{"formula": "BaPd₂P₂", "sg": "P4/mmm", "case": "at 1 GPa", "xc": "LDA", "calculated bandgap [eV]": 0.00}
{"formula": "ZnTe", "sg": "P6₃mc", "xc": "LDA+U", "calculated bandgap [eV]": 1.25, "expt.": "ZnTe (cubic, F-43m): band gap 2.2 eV (298 K)"}
{"formula": "FePtNi₆", "sg": "P4/mmm", "xc": "LDA", "calculated bandgap [eV]": 0.00}
{"formula": "cubic perovskite KNbO₃", "xc": "GW (G₀W₀@PBE)", "calculated bandgap [eV]": 2.59}
{"formula": "CsNaSnF₆", "sg": "P3m1", "xc": "LDA", "calculated bandgap [eV]": 5.24}
{"formula": "InScO₃", "sg": "C2/m", "case": "on the lattice of InGaO3", "xc": "r²SCAN", "calculated bandgap [eV]": 4.05}
{"formula": "AgAuCu₂Sn₄", "sg": "P3m1", "case": "on the lattice of CoAuCu2Sn4", "xc": "SCAN", "calculated bandgap [eV]": 0.00}
{"formula": "SiSSe", "sg": "P1", "case": "on the lattice of GeSSe", "xc": "HSE06@PBE", "calculated bandgap [eV]": 3.61}